Ta4GaTe3SeS4 (R3m) / hybrid DFT (HSE06) / computed bandgap energy 0.0 eV
Sn2TiTe6 (P-31m) / PBEsol+DMFT / computed bandgap energy 0.0 eV
Ca3MgS4 (Cmmm) / mBJ / computed bandgap energy 3.5 eV
Zr2Ni7 (C2/m) / hybrid DFT (HSE06) / computed bandgap energy 0.0 eV
CaNi2Cu4 (I4/mmm), (101) surface, 11.3 Å film / HISS / computed bandgap energy 0.0 eV
Fe5Co2Rh (I4/mmm) / hybrid DFT (HSE06) / computed bandgap energy 0.0 eV
TaAsO5, (100) film, ~10 Å thick, indexed on the ordered crystal's axes, outermost O replaced by S / MS0 / computed bandgap energy 1.6 eV
PtPdNi2, (11-20) film, approximately 8 Å thick, with Fe on the outermost Pd sites / hybrid DFT (HSE06) / computed bandgap energy 0.0 eV